First-principles data

Q: What does DFT (LDA) give for InBTeF4 (space group F-43m, #216) (remark: doubtful)?
A: The density of states within about 0.2 eV of the Fermi energy is 0.069 states/eV per atom.